Compound  Space group  System  Method  Remark  Result  experiment
Nb2MoN3  P-6m2  neutral Mo vacancy, 48-atom cell, from the pure elements  DFT (PBEsol)  -  defect formation energy -0.51 eV  -
Sc4S(10-11) surface  R-3m  thickness t = 8.8 Å  HSE06 hybrid DFT  doubtful: it includes the strain energy of another functional's geometry  E_surf 0.90 J m-2  -
ZrMgSb  -  slab cut parallel to the (100) plane, about 11 Å thick, orientation given in the ordered crystal's axes, with cadmium in place of the outermost magnesium  HSE06 hybrid DFT  -  work function φ 4.12 eV  -
CaGeP2O8  C2/c  V_Ca⁰, 48 atoms/cell  r2SCAN meta-GGA  -  average outward relaxation of the first-neighbor shell around the defect 0.091 Å; max. displacement of host atoms 0.272 Å  -
AlZnAu2La(100) surface  I-4m2  thickness t = 8.4 Å  r2SCAN+SOC  -  work function φ 3.73 eV  -
In2Ga2As3Sb  Cm  -  SevenNet-l3i5 (machine-learned potential)  -  Debye temperature (elastic) 215.1 K  -
Ni3Sc2Y(110) surface  P4/mmm  thickness t = 6.8 Å  r2SCAN meta-GGA  -  mean NN distance 2.638 Å; distance between the top and bottom atomic planes of the slab 4.993 Å; shortest nearest-neighbor distance 2.515 Å  -
Sc2SbSe(001) surface  Pnma  thickness t = 20.2 Å  DFT-LDA  doubtful: it includes the strain energy of another functional's geometry  E_surf 1.39 J m-2  -
Bi2CuPd9  P4/mmm  Ni_Pd (site 4 of 4), 1 of 18 replaced  HISS  -  D(E) averaged from about 0.4 eV below to about 0.4 eV above EF 0.301 states/eV per atom; spin polarisation near the Fermi level -1.52 %; total magnetization of the cell 1.052 Bohr magnetons; maximum spin magnetic moment on a single atom 0.969 Bohr magnetons  -
lead zirconate  Imma  O_i⁰, 30-atom simulation cell, with respect to the elemental phases  r2SCAN meta-GGA  -  defect formation energy 2.85 eV  -
Ni2SrGe(10-10) surface  R-3m  thickness t = 9.4 Å  DFT (PBEsol)  -  E_surf 1.54 J m-2  -
Mo9NiSi6  C2  neutral Mo vacancy (6-fold site), 32-atom cell  DFT (PBEsol)  -  D(E) averaged from about 0.4 eV below to about 0.4 eV above EF 0.555 states/eV per atom  -
GaSrSi(11-20) surface  P-6m2  thickness t = 16.6 Å  r2SCAN meta-GGA  -  E_surf 0.83 J m-2  -
AlPd2(001) surface  Pnma  thickness t = 11.7 Å  DFT-LDA  doubtful: it includes the strain energy of another functional's geometry  E_surf 2.06 J m-2  -
V5TaC4(100) surface  C2/m  thickness t = 6.1 Å  r2SCAN+SOC  doubtful: it includes the strain energy of another functional's geometry  E_surf 2.47 J m-2  -
NiAs-type BaO  P63/mmc  Lu substituting for Ba, 6.25% Lu  HSE06 hybrid DFT  doubtful: the k-mesh, or the interpolation on it, may be too coarse  calculated largest gap near EF 3.747 eV; total magnetization of the cell 0.000 Bohr magnetons; maximum spin magnetic moment on a single atom 0.000 Bohr magnetons  undoped BaO (Fm-3m): band gap 3.8 eV